Simulation summary

[PBEsol] rutile-type SiO2(110), 8.9 Å thick: electron affinity = 4.16 eV [expt.: SiO2 (phase not stated): electron affinity 0.9 eV]
[HSE06] GeO2(100) (P4_32_12, No. 96), 5.0 Å thick: electron affinity = 4.45 eV